First-principles data

r2SCAN molecular dynamics gives the recoil ejection of W from the surface of initially bare W(110), then modified (added Cl: 7.1 per nm²) (kick along the outward normal to the W atom, which has 10 W-W and 2 W-Cl bonds to the surface and lies 1.93 Å below the highest atom, 0.85 nm² cell at 0 K, one trajectory after a recoil of 13.18 eV, the departing fragment being the kicked atoms with any ligands that hung on them, less any that have broken away) an out-of-plane kinetic energy of the departing fragment at 15.07 fs of 11.83 eV, an out-of-plane kinetic energy of the departing fragment at 31.36 fs of 8.55 eV, an out-of-plane kinetic energy of the departing fragment at 47.26 fs of 6.49 eV, an out-of-plane kinetic energy of the departing fragment at 69.23 fs of 4.76 eV, an out-of-plane kinetic energy of the departing fragment at 95 fs of 3.22 eV and an out-of-plane kinetic energy of the departing fragment at 121.79 fs of 2.17 eV.

r2SCAN molecular dynamics predicts that the recoil ejection of HfCl from the surface of initially bare amorphous HfO₂, with O replaced by 2 Cl at 2.5 per nm² (kick along the outward normal to the group HfCl as a whole with ligands that it shared with its neighbours, which has 3 Hf-O, 3 Hf-Cl and 1 Cl-Hf bonds to the surface and whose Hf lies 3.63 Å below the highest atom, 1.19 nm² cell at 0 K, one trajectory after a recoil of 19.79 eV, the departing fragment being the kicked atoms with any ligands that hung on them, less any that have broken away) (remark: may be off, as the trajectory didn't conserve energy well; a learned potential made the glass) has an out-of-plane kinetic energy of the departing fragment at 130.42 fs of 3.21 eV, an out-of-plane kinetic energy of the departing fragment at 163.42 fs of 1.91 eV, an out-of-plane kinetic energy of the departing fragment at 211.41 fs of 1.06 eV, an out-of-plane kinetic energy of the departing fragment at 256.41 fs of 1.22 eV, an out-of-plane kinetic energy of the departing fragment at 315.03 fs of 0.95 eV and an out-of-plane kinetic energy of the departing fragment at 361.02 fs of 1.37 eV.